Simulation summary

[PBEsol, harmonic] orthorhombic CsNd2CuSe4 (Cmcm): mean force constant of Cu by PBEsol = 55 N/m